Crystal; System; Theory; Remark; Mean cation Bader charge in cation plane 1 [e]; Mean cation Bader charge in cation plane 2 [e]; Mean cation Bader charge in cation plane 3 [e]; Mean cation Bader charge in cation plane 4 [e]; Mean cation Bader charge in cation plane 5 [e]; Mean cation Bader charge in cation plane 6 [e]
TiN/o-HfO₂/TiN stack in short circuit ((001)-oriented Pca2_1 film, Ti-terminated (111) electrodes); 8 cation planes thick, rock-salt TiN strained to fit the film, abrupt single-domain model, polarization counted from cubic fluorite, polarized from bottom to top, with one O moved from the film's outermost layer into the electrode at the top interface, one per 79 Å², neutral cell, planes counted from the interface that the polarization points away from; r²SCAN+rVV10; "not checked against measurements; an electrode reconstructed; the defect may be spread over several sites"; 2.18; 2.65; 2.66; 2.66; 2.66; 2.65
capacitor at V = 0 (film: wurtzite Al₀.₆₇Sc₀.₃₃N (0001), both electrodes: TiN (111) with Ti termination); 8 cation planes thick, ordered alloy with zigzag chains of the rarer cation, rock-salt TiN strained to fit the film, abrupt single-domain model, polarized from bottom to top, with one added H atom in the bottom electrode, one per 55 Å², neutral cell, planes counted from the interface that the polarization points away from; r²SCAN+rVV10; "not checked against measurements; the electrode is strained by up to 5.6%"; 2.15; 2.23; 2.23; 2.23; 2.23; 2.23